At the r2SCAN+rVV10 with HSE06 band edges level, a bromine substitutional on selenium (Br_Se) in GaSe (space group #12) (4i position, fractional coordinates 0.04, 0, 0.33) shows a transition level ε(-1/+1) measured from the VBM of 1.57 eV and a transition level ε(-1/+1) measured down from the CBM of 0.59 eV.
At the hybrid DFT (HSE06) level, N on O's site next to S on O's site in wurtzite ZnO (space group P63mc) (remark: N_O–S_O can rearrange into a lower defect) shows an acceptor ionization energy (-1/0) of 1.62 eV and a transition level ε(-1/0) measured down from the CBM of 0.91 eV.